Computed values

gaseous NbO(OH)⁻, quartet, anion of: hydroxooxoniobium by ωB97M-V//ωB97X-D3(BJ) (remark: the doublet is spin-contaminated, so the true gap may differ much; a ground state's spin is unsure) -> electronic energy difference E(doublet) − E(quartet) 0.08 eV
gaseous RhCl(OH), name: chloro(hydroxo)rhodium by PBE0-D3(BJ)//ωB97X-D3(BJ) (remark: the doublet is spin-contaminated, so the true gap may differ much) -> electronic energy difference E(doublet) − E(quartet) 0.30 eV